Formula	System	Method	Remark	Atoms-in-molecules (AIM) charge on the Ti undergoing attack [e]	Bader effective charge of the departing O atom [e]	QTAIM charge of the molecule's attacking H atom [e]	net Bader charge on the transferring H [e]
TiO2 in the amorphous state	reaction Ti-O + H2 → Ti-H + H-O of one molecule with one Ti-O bond, at one 2.22 Å bond picked as typical, with the attacked Ti bonded to 6 O, and the leaving O to 4 Ti at angles of 101°, 109° and 141° to the bond, with the molecule beside it, before it reacts	r2SCAN+rVV10	a learned potential made the glass	2.27	-1.21	0.01	-0.01